DFT results

r²SCAN run on Ga7P2As3Sb2 in #160 finished: density = 5.098 g/cm³, mean distance to the nearest neighbour = 2.442 Å, lattice constant a = 4.060 Å, lattice constant c = 69.72 Å, mean distance from the Ga site to its 4 nearest neighbours = 2.489 Å
r²SCAN run on K2ZnSiS4 in #82 finished: density = 2.550 g/cm³, mean distance to the nearest neighbour = 2.422 Å, lattice constant a = 6.881 Å, lattice constant c = 8.251 Å, mean distance from the K site to its 4 nearest neighbours = 3.169 Å
r²SCAN run on InAlGe2 in P4/mmm finished: density = 5.852 g/cm³, mean distance to the nearest neighbour = 2.879 Å, lattice constant a = 3.411 Å, lattice constant c = 7.002 Å, mean distance from the Ge site to its 13 nearest neighbours = 3.105 Å
r²SCAN run on Ga4N3P in #215 finished: density = 5.465 g/cm³, mean distance to the nearest neighbour = 2.034 Å, lattice constant a = 4.746 Å, mean distance from the Ga site to its 4 nearest neighbours = 2.059 Å
HSE06+D3 run on BiSbTe2Cl2 in #6 finished: density = 5.571 g/cm³, mean distance to the nearest neighbour = 2.872 Å, lattice constant a = 6.412 Å, lattice constant b = 4.192 Å, lattice constant c = 7.284 Å, β of the conventional cell = 90.11 °
r²SCAN run on Cu6Te3Se in #146 finished: density = 7.321 g/cm³, mean distance to the nearest neighbour = 2.522 Å, lattice constant a = 6.381 Å, lattice constant c = 16.27 Å, mean distance from the Cu site to its 8 nearest neighbours = 2.682 Å
r²SCAN run on AlGa3N2AsSb in #25 finished: density = 5.539 g/cm³, mean distance to the nearest neighbour = 2.132 Å, lattice constant a = 3.529 Å, lattice constant b = 7.365 Å, lattice constant c = 5.317 Å, mean distance from Al to its 2 nearest neighbours = 1.981 Å
r²SCAN run on Zr5TaAl3C3 in Cm finished: density = 6.234 g/cm³, mean distance to the nearest neighbour = 2.410 Å, lattice constant a = 5.667 Å, lattice constant b = 9.817 Å, lattice constant c = 7.464 Å, β of the conventional cell = 104.7 °